DFT results

Substitutional indium on the germanium site (In(Ge)) in zinc-blende GeSi (Δμi = 0 for all elements, relative to the elemental phases) was studied in HSE06 hybrid DFT (remark: not checked against measurements), where its ΔHf (EF = E_VBM + Eg/2) equals 1.16 eV, its energetically most favorable charge state, Fermi level halfway between VBM and CBM equals -1 e, its formation energy E_f of the defect with charge 0 for a Fermi level at the top of the valence band equals 1.52 eV and its formation energy E_f of the defect with charge -1 for a Fermi level at the top of the valence band equals 1.71 eV.
Substitutional phosphorus on the oxygen site (P(O)) in orthorhombic hafnium oxide (Pca21) (Wyckoff site 4a, neighbours Hf: 3, O: 1, mean distance 2.21 Å, each chemical potential equal to the energy per atom of the pure element) was studied in rev-vdW-DF2 with HSE06 band edges (remark: not checked against measurements), where its ΔHf (EF = E_VBM + Eg/2) equals 8.26 eV and its energetically most favorable charge state, Fermi level halfway between VBM and CBM equals 1 e.
An arsenic interstitial (As(i)) in cubic aluminum antimonide (F-43m) (Δμi = 0 for all elements, relative to the elemental phases) was studied in r²SCAN+rVV10 with HSE06 band edges (remark: a lower state may be missing; not checked against measurements), where its ΔHf (EF = E_VBM + Eg/2) equals 2.57 eV and its energetically most favorable charge state, Fermi level halfway between VBM and CBM equals -1 e.
Within HSE06 hybrid DFT, a zinc interstitial (Zn(i)) in rhombohedral antimony telluride (R-3m) (Δμi = 0 for all elements, relative to the elemental phases) (remark: an unsure finite-size correction; a lower state may be missing; not checked against measurements) is found to have a ΔHf (EF = E_VBM + Eg/2) of 0.37 eV, an energetically most favorable charge state, Fermi level halfway between VBM and CBM of 2 e and a formation energy E_f of the defect with charge +2 for a Fermi level at the top of the valence band of -0.06 eV.